DFT results

crystal, symmetry, case, method, remark, result
gas-phase dissociative ionization e⁻ + CuCp(OH2) → CuCp⁺ + H2O + 2 e⁻, -, -, B2GP-PLYP-D3(BJ)//ωB97X-D3(BJ), not checked against measurements, reaction threshold energy from thermochemistry at 0 K 8.47 eV
gaseous MnBr(CO)3, -, name: bromotricarbonylmanganese, ωB97M-V//ωB97X-D3(BJ), -, energy of the relaxed cation relative to the cation at the neutral geometry -2.25 eV; anion relaxation energy (E_relaxed − E_neutral geometry) -0.26 eV
the gas-phase dissociative ionization e⁻ + triaz → (CH3)2CHNN + NiPr⁺ (rearranged) + 2 e⁻, -, "parent molecule: the neutral radical of the 1,3-diisopropyltriazenido ligand", B2GP-PLYP-D3(BJ)//ωB97X-D3(BJ), not checked against measurements, reaction threshold energy from thermochemistry at 0 K 7.92 eV
a-TiO2 with an OH site density of 4.1 sites/nm², -, "reaction O-H* + HfCpCl3 → O-Hf(C5H5)Cl2* + HCl (HfCpCl3 = trichloro(cyclopentadienyl)hafnium), 1.46 nm² supercell, gas pressure 10 Pa", transition-state theory on ωB97M-V//r2SCAN+rVV10, r2SCAN+rVV10 missed its lab check on sticking probabilities; one patch of a glass that a learned potential made; with estimated vibrations, "log10 of net reaction events per site per second at 150 °C, disregarding competing reactions 4.1; log10 of net reaction events per site per second at 250 °C, disregarding competing reactions 4.1; log10 of net reaction events per site per second at 350 °C, disregarding competing reactions 4.1; log10 of net reaction events per site per second at 450 °C, disregarding competing reactions 4.0"
"SiO2 (amorphous, 4.1 surface OH per nm²)", -, "Cl atom (bonded to Al; accepting an H bond from O; one of 2 alike) of intact adsorbed AlMeCl2, adsorption density 0.69 nm⁻²", PBEsol ΔSCF on r2SCAN+rVV10 geometries, "its lab check passed, but had no case like this; one small patch, and a learned potential made the glass; the surface is metastable, as it has a lower form", Cl 2p3/2 core-electron binding energy (CEBE) from the adsorbate-free substrate's vacuum level on a scale anchored to one measured line 204.86 eV
CCHCHCHCHC* → 2 CHCHC* on Ru(10-15), -, -, harmonic transition-state theory on RPBE//rev-vdW-DF2, -, "log10 of the forward rate coefficient in s⁻¹ at 200 °C 5.5; log10 of the forward rate coefficient in s⁻¹ at 300 °C 6.8; log10 of the forward rate coefficient in s⁻¹ at 400 °C 7.7; log10 of the reverse rate constant in s⁻¹ at 300 °C, per site at unit coverages 4.6"
the reaction MoOCl4* → MoCl4* + O* on Si-terminated Mo3Si(110), -, -, optB88-vdW//rev-vdW-DF2, the same calculation in rev-vdW-DF2 missed its lab check, transition-state energy relative to the adsorbed reactant 0.46 eV; E_TS − E(gas-phase reactant) -3.04 eV
gas-phase EI fragmentation pathway SiH2(OH)2 + e⁻ → SiH(OH)2 + H⁺ + 2e⁻, -, -, PBE0-D3(BJ)//ωB97X-D3(BJ), not checked against measurements, reaction threshold energy from thermochemistry at 0 K 17.44 eV
gas-phase dissociation GeCl2(NEt2)⁻ → GeCl2⁻ + NEt2, -, -, ωB97M-V//ωB97X-D3(BJ), not checked against measurements, ΔE of dissociation at 0 K 2.79 eV
Al(CH3)Cl2* dissociation to Al(CH3)Cl* + Cl* on the IrAl(110) surface exposing both Al and Ir, -, -, RPBE//rev-vdW-DF2, this method puts whole depositions too far uphill, Δ_rE for separately adsorbed species 0.03 eV
H2O* + I* -> HI* + OH* on Mo (110), -, -, rev-vdW-DF2, -, "breaking O-H bond distance at the TS 1.95 Å; H-I bond length in the transition state (forming bond) 1.72 Å; imaginary frequency of the transition state (magnitude, rigid slab) 293 cm^-1; net Bader charge of the adsorbate at the transition state -0.63 e; ZPE correction to the forward barrier -0.14 eV"
amorphous InGaZnO4 with a low mass density of 5.53 g cm⁻³, -, "Zn atom (bonded to 4 O; 2.56 Å from the defect) at an O vacancy holding two H (charge 0; as two H on metals; the missing O was bonded to 1 Ga and 2 Zn; nearest metals Zn at 1.7 Å, Ga at 2.2 Å, Zn at 2.6 Å, Zn at 3.3 Å and Ga at 3.7 Å)", LAK on r2SCAN geometries, such values missed their lab check; a learned potential made the glass; includes a lasting rearrangement of the glass, QCC C_Q for Zn-67 -30.7 MHz
180° ferroelectric domain wall parallel to (010) in the polar orthorhombic (Pca2_1) phase of ZrO2, -, "+1% biaxial strain across the polar axis, wall with polar layers in register and the tetragonal pattern reversed (locally Pbca)", HSE06 on r2SCAN+rVV10 geometries, not checked against measurements, "calculated VBM–CBM gap (of a single domain, on the supercell's k-mesh) 5.53 eV; calculated VBM–CBM gap (with the walls, on the supercell's k-mesh) 5.42 eV; valence-band edge shift with respect to the single domain -0.01 eV; ΔE_c relative to a single domain -0.11 eV"
the gas-phase dissociation GaH2(OSiMe3)⁻ → GaH(OSiMe3)⁻ + H, -, -, ωB97M-V//ωB97X-D3(BJ), not checked against measurements, ΔE of dissociation at 0 K 2.01 eV
gas-phase reaction Ru(EtCp)(dmpd) + HF → Ru(EtCp)F + Hdmpd, -, "dmpd: 2,4-dimethylpentadienyl", ωB97M(2)//PBE0-D3(BJ), not checked against measurements, 298 K reaction enthalpy 195.1 kJ mol⁻¹
clean (-111)-oriented monoclinic HfO2 surface, -, "surface O atom (bonded to Hf, and to W of the adsorbate; 0.6 Å above the adsorbate-free surface's top heavy atom) beside reacted WF6 (split into F5W (on Hf and O) and F (on Hf)), adsorption density 0.76 nm⁻²", r2SCAN ΔSCF on r2SCAN+rVV10 geometries, "its lab check passed, but had no case like this; other products may be lower", O 1s core-electron binding energy (CEBE) from the adsorbate-free substrate's vacuum level on a scale anchored to one measured line 536.02 eV; ΔBE(O 1s) vs. the substrate peak 0.54 eV; ΔBE_initial(O 1s) vs. substrate peak 0.45 eV; final-state contribution to the O 1s core-level shift relative to the substrate peak 0.09 eV
Pd2Al3, P-3m1, Pd on Al's site paired with one Al vacancy, r2SCAN meta-GGA, not checked against measurements; its lowest form is 2 × Al vacancy plus Pd interstitial; a lower path may exist, migration volume in the basal plane 3.4 Å^3; harmonic TST attempt frequency (Vineyard) for basal-plane hops 13 THz; unstable-mode frequency (magnitude) at the saddle point for a jump in the ab plane 3.8 THz
gas-phase reaction CH3C(CH3)NH → CH3CNH + CH3, -, -, a collision-limit estimate on r2SCAN-D4//PBE0-D3(BJ) with Lindemann falloff, not checked against measurements, "log10 of the upper-bound rate coefficient in s⁻¹ (300 °C, 100 Pa N2 buffer gas) -12.1"
wet-etch reaction in which H3PO4 in water breaks the Si-Si bond of silicon modeled as a Si(SiH3)(OH)2-SiH3 cluster, -, "3 more waters included explicitly, 1 mol dm⁻³ etchant, proceeds directly with no adduct", ωB97M-V/SMD//B3LYP-D4, this method missed its lab check, "ΔG‡ at 25 °C (maximum rise in G from the reactants or any prior minimum) 92.1 kJ mol⁻¹; decadic logarithm of the Eyring–Polanyi rate per bond in s⁻¹ at 25 °C with etchant at 1 mol dm⁻³ -3.3; log10 of the bimolecular Eyring rate constant per bond (L mol⁻¹ s⁻¹, 25 °C, dilute limit) -3.3"
"dissociative electron ionisation of isolated In(PH3) (products: In⁺, PH3, 2 e⁻)", -, -, r2SCAN-D4//ωB97X-D3(BJ), not checked against measurements, reaction threshold energy from thermochemistry at 0 K 6.11 eV
AlI adsorbed on the Al/Co-terminated CoAl(110) surface, -, -, rev-vdW-DF2, -, nearest-neighbour Al_ads–Co_surf distance 2.35 Å; shortest Al-Al bond length at the adsorbate/surface interface 2.76 Å; intramolecular Al–I bond length of the adsorbed species 2.48 Å
perovskite-phase SrTiO3 with 2 gadolinium substituted for strontium and 1 strontium vacancy for every 8 formula units, -, "lowest arrangement found, stress-free, space group Pmm2, pseudocubic axes a ≤ b ≤ c", r2SCAN+rVV10, not checked against measurements; omits the quantum motion that keeps real SrTiO3 non-polar; includes local shifts around the defects, average Ti polar off-centering along a 0.000 Å; mean Ti polar displacement along the b axis 0.000 Å; mean Ti polar displacement along the c axis 0.182 Å
Mg at the Σ11 (113)[1-10] symmetric tilt grain boundary of fcc Ir, -, "solute on the Ir site 2.3 Å away from the interface plane, boundary area of 0.86 nm² per solute atom", r2SCAN meta-GGA, this method missed its lab check, "dopant or impurity segregation energy, bulk Ir substitutional site as zero (negative if trapped) 0.05 eV"
4H-carborundum, -, "Li_{C}, Wyckoff 2a site, 4-fold coordinated by Si, mean neighbour distance 1.89 Å", r2SCAN with HSE06 band edges, an unsure finite-size correction; the host's gap may be too narrow, (3+/2+) defect level above the top of the valence band 1.34 eV; (3+/2+) defect level below the bottom of the conduction band 1.80 eV